Simulation summary

Q: What does r2SCAN+rVV10 give for the (110) surface of Ba2CaWO6 (Fm-3m) (11.8 Å film)?
A: The ionization potential (IP) is 5.3 eV.

Task: estimate the HISS result for a film with its surfaces parallel to the (110) planes of CsSnS$_3$ (thickness ≈ 7 Å).
Answer: ionization potential (IP) 6.2 eV

Q: What does r²SCAN give for the (010) surface of CaP4 (P21/c) (12.9 Å film)?
A: The ionization potential (IP) is 4.5 eV.

Q: What does r²SCAN give for the (100) surface of InSeO3F (P-1) (8.2 Å film)?
A: The ionization potential (IP) is 7.9 eV.

Q: What does HSEsol give for a (001) film of YScSb2 (about 8 Å thick ({110} on the underlying cubic axes), with P for the outermost Sb)?
A: The ionization potential (IP) is 3.7 eV.

Q: What does PBEsol+U give for a (010) slab of monoclinic Cu$_2$SiSe$_3$ (Cc, monoclinic) (11.6 Å slab)?
A: The ionization potential (IP) is 5.4 eV.

Q: What does AM05 give for a (010) slab of monoclinic Cd$_4$HgS$_4$Se (Cm, monoclinic) (4.2 Å slab)?
A: The ionization potential (IP) is 5.8 eV.

Task: estimate the r²SCAN result for a tellurium substitutional on selenium in a sheet of Mg$_2$SeI$_2$ (1 in every 7 substituted).
Answer: ionization potential (IP) 6.5 eV

Q: What does r²SCAN give for a sheet of Mo2S2SeTe (remark: doubtful)?
A: The ionization potential (IP) is 5.2 eV.

Q: What does r²SCAN give for a (010) film of Li2TlCl3 (about 8 Å thick (on the ordered crystal's own axes), with Cs for the outermost Tl)?
A: The ionization potential (IP) is 6.1 eV.

Q: What does PBEsol give for a (010) slab of orthorhombic cesium tribromide (CsBr$_3$) (Pnma, orthorhombic) (13.1 Å slab)?
A: The ionization potential (IP) is 6.0 eV.

Q: What does r²SCAN give for the (100) surface of BaMgBiH (P4/nmm) (9.4 Å film)?
A: The ionization potential (IP) is 3.4 eV.

Task: estimate the r2SCAN+rVV10 result for a sheet of InPbClI2 (Cmcm) (2 layers).
Answer: ionization potential (IP) 5.6 eV

Q: What does HSE06 give for a (010) slab of monoclinic Al$_5$NAs$_4$ (Cm, monoclinic) (5.8 Å slab)?
A: The ionization potential (IP) is 5.7 eV.

Task: estimate the rVV10 result for a 2D sheet of trigonal Mg$_2$Ga$_2$S$_5$ (P$\bar{3}$m1, trigonal) (2 layers thick).
Answer: ionization potential (IP) 5.7 eV

Task: estimate the vdW-DF2 result for a (110) slab of cubic Cs$_2$RbScF$_6$ (Fm$\bar{3}$m, cubic) (13.2 Å slab).
Answer: ionization potential (IP) 7.5 eV

Task: estimate the HSE06 result for a film with its surfaces parallel to the (001) planes of PbF$_3$ (thickness ≈ 9 Å).
Answer: ionization potential (IP) 9.1 eV

Task: estimate the BLYP result for a (001) slab of monoclinic CsAlTe$_2$ (C2/c, monoclinic) (11.9 Å slab).
Answer: ionization potential (IP) 4.4 eV

Task: estimate the PBEsol+D3(BJ) result for a (100) slab of α-magnesium sesquicarbide (13.2 Å slab).
Answer: ionization potential (IP) 4.8 eV

Q: What does rVV10 give for a 2D sheet of rhombohedral WSTe (R3m, rhombohedral) (2 layers thick) (remark: doubtful)?
A: The ionization potential (IP) is 3.7 eV.

Q: What does PBEsol give for an orthorhombic InGaAl3Sb5(010) slab (Imm2, #44) (4.4 Å film)?
A: The ionization potential (IP) is 4.9 eV.

Task: estimate the PBEsol+D3 result for a (11$\bar{2}$0) slab of rhombohedral Cs$_4$RbCuSb$_2$ (R$\bar{3}$m, rhombohedral) (12.7 Å slab).
Answer: ionization potential (IP) 1.3 eV

Q: What does HLE17 give for the (100) surface of BaZrN2 (P4/nmm) (4.1 Å film)?
A: The ionization potential (IP) is 3.4 eV.

Task: estimate the HLE17 result for a 2D sheet of monoclinic Sr$_2$SnI$_6$ (C2/m, monoclinic) (2 layers thick).
Answer: ionization potential (IP) 7.6 eV